Simulation summary

Formula; Space group; Case; Functional; Remark; Result
beta-Ga2O3; C2/m; Tc on Ga's site, in its lowest form at each charge; DFT-r2SCAN; not checked against measurements; "charge-state transition level (0/+1) referenced to the VBM 2.88 eV; ∂(ε(+1/0) − E_VBM)/∂P 8 meV/GPa; shift per unit pressure of the (+1/0) trap depth measured from the conduction band edge, EC − ET 38 meV/GPa"
O migration along the Σ5 (210)[001] symmetric tilt grain boundary in fcc Rh; -; -; DFT-PBEsol; the same calculation in r2SCAN missed its lab check; "total activation energy for diffusion along [001] 0.89 eV; total activation energy for diffusion along [1-20] 1.14 eV; activation energy in the easiest direction minus the bulk value -0.59 eV; lowest grain-boundary diffusion activation energy relative to bulk, including the segregation energy -2.24 eV"
HCOOH on an amorphous SiO2 film surface with [OH] = 4.1 nm⁻²; -; coverage 0.69 per nm², intact; r2SCAN+rVV10; "one small patch, and a learned potential made the glass; the surface is metastable, as it has a lower form"; "surface deformation energy 0.13 eV; adsorbate distortion energy 0.05 eV; interaction term of the adsorption energy, with adsorbate and surface in their deformed geometries -1.10 eV; non-local van der Waals contribution to the adsorption energy -0.19 eV; ΔZPVE upon adsorption 0.05 eV; harmonic wavenumber of the highest-frequency adsorbate mode 3273 cm⁻¹"
β-Si3N4(0001) with 6.0 NH2 and 6.0 NH per nm²; -; "Hf atom (in ClH7HfN3Si; bonded to 3 N, and to 4 N of the surface) of the adsorbed product of the step Hf-N-H* + SiH2Cl2 → Hf-N-SiH2Cl* + HCl (earlier: HfCl4 binds at N-H and loses Cl as HCl, then NH3 replaces the grafted group's Cl with NH2, releasing HCl (three times)), coverage 0.67 per nm²"; r2SCAN+rVV10; the product may have lower forms; "smallest bonded Hf–N distance 2.07 Å; largest bond length d(Hf–N) 2.29 Å; distance from Hf to the nearest surface N atom 2.14 Å; length of the longest bond from hafnium to surface nitrogen 2.60 Å; height above the topmost non-hydrogen atom of the adsorbate-free surface 0.6 Å"